[r2SCAN+U] Ba2UPuO6 (No. 87): D_calc = 8.24 g/cm^3
[r²SCAN] TaVPd6 (P4/mmm): D_calc = 12 g/cm^3
[r²SCAN] α'-Sr2SiO4 (No. 62): D_calc = 4.56 g/cm^3 [measured: density = 4.506 g/cm³ (orthorhombic)]
[r²SCAN] In6GaSn2 (No. 12): D_calc = 7.07 g/cm^3
[r²SCAN] La3Pd4Sn4 (Immm) (remark: elastically unstable): D_calc = 8.03 g/cm^3
[r²SCAN] Sr2LaSi6 (No. 191) (remark: elastically unstable): D_calc = 3.98 g/cm^3
[r2SCAN+U+rVV10] Fe(SO4)2 (No. 12): D_calc = 3.13 g/cm^3
[r²SCAN] CePdIn (No. 189): D_calc = 8.54 g/cm^3 [measured: density = 8.605 g/cm³ (Fe2P type)]
[r2SCAN+rVV10] SrZn2Bi2 (No. 164) (remark: elastically unstable): D_calc = 7.37 g/cm^3
[r²SCAN] Sc3Ge (No. 86): D_calc = 3.93 g/cm^3
[r²SCAN] Au(AsF6)F (No. 74): D_calc = 4.69 g/cm^3
[r²SCAN] Ca2OSe (P4/nmm) (remark: elastically unstable): D_calc = 3.53 g/cm^3
[r²SCAN] CuTaO3 (No. 148) (remark: elastically unstable): D_calc = 8.40 g/cm^3
[r2SCAN+U+rVV10] K3NaFeCl6 (C2/m) (remark: elastically unstable): D_calc = 2.20 g/cm^3 [measured: K3NaFeCl6 (rinneite, R-3c): density = 2.347 g/cm³]
[r²SCAN] InGaSn5 (No. 123) (remark: elastically unstable): D_calc = 6.89 g/cm^3
[r²SCAN] MgIrPdSn (F-43m) (remark: elastically unstable): D_calc = 11.3 g/cm^3
[r²SCAN] SrPtGaGe2 (No. 119): D_calc = 8.19 g/cm^3
[r2SCAN+rVV10] C22H24N4O4Zn (No. 2): D_calc = 1.48 g/cm^3
[r²SCAN] Sr2CuF6 (Pba2): D_calc = 4.34 g/cm^3 [measured: Sr2CuF6 (P-4b2): density = 4.29 g/cm³ (powder, direct density measurement)]
[r2SCAN+U] TiW(PO4)3 (R3c): D_calc = 3.71 g/cm^3
[r²SCAN] CaRuO4F (C2/m): D_calc = 3.18 g/cm^3
[r²SCAN] La8AgIn2 (Immm): D_calc = 6.76 g/cm^3
[r²SCAN] Mn3GeN (No. 63): D_calc = 6.49 g/cm^3
[r²SCAN] Ga5Sn4 (I4/mmm): D_calc = 6.80 g/cm^3
[r²SCAN] TiOsSi (No. 46): D_calc = 10.4 g/cm^3
[r²SCAN] Ca2AgWO6 (No. 14) (remark: elastically unstable): D_calc = 6.20 g/cm^3
[r2SCAN+U] NaV2O5 (Pmmn): D_calc = 3.49 g/cm^3 [measured: NaV2O5 (α', Pmn21): density = 3.47 g/cm³ (X-ray density from lattice constants)]
[r2SCAN+rVV10] C12H10CoN6O6 (No. 14): D_calc = 1.88 g/cm^3
[r²SCAN] Ti2AgIn4 (No. 139) (remark: elastically unstable): D_calc = 7.22 g/cm^3
[r2SCAN+rVV10] ZrOF2 (No. 29) (remark: elastically unstable): D_calc = 4.92 g/cm^3
[r²SCAN] CoGaAlS4 (No. 91): D_calc = 3.77 g/cm^3
[r2SCAN+U] Ca2CeWO6 (No. 148): D_calc = 5.92 g/cm^3